β-Ga<sub>2</sub>O<sub>3</sub> (C2/m), Os<sub>Ga</sub> center, charge +2, spin 3/2, on the Ga site with 6 O at a mean 2.00 Å, about Cs symmetry, nucleus: Ga with 6 O at 1.90 to 2.19 Å, 3.17 Å from the atom with the most spin, mean of 2 alike by HSE06 (remark: the isotropic part lacks core polarization) → isotropic hf interaction constant a of ⁶⁹Ga 20.5 MHz, anisotropic part (A∥ − a<sub>iso</sub>)/2 of the ⁶⁹Ga hyperfine interaction 1.27 MHz
zincblende GaAs (F-43m), vanadium replacing Ga, charge -1, spin 3/2, about C3v symmetry, nucleus: Ga with 4 As at 2.42 to 2.46 Å, 4.15 Å from the atom with the most spin, mean of 3 alike by DD-PBE0 on HSE06 geometries (remark: the isotropic part lacks core polarization) → isotropic hf interaction constant a of ⁶⁹Ga 90.6 MHz, anisotropic part (A∥ − a<sub>iso</sub>)/2 of the ⁶⁹Ga hyperfine interaction 1.14 MHz
wurtzite GaN (P63mc), Fe on Ga's site next to Sn on Ga's site, charge 0, spin 2, about Cs symmetry, nucleus: Ga with 4 N at 1.92 to 1.96 Å, 3.08 Å from the atom with the most spin, mean of 2 alike by PBEsol on HSE06 geometries (remark: the isotropic part lacks core polarization) → isotropic hf interaction constant a of ⁶⁹Ga 9.02 MHz, anisotropic part (A∥ − a<sub>iso</sub>)/2 of the ⁶⁹Ga hyperfine interaction 0.85 MHz